Simulation summary

Formula, Space group, Method, Magnetization M [μB per atom]
PtTl2, P63/mmc, r2SCAN, 0.00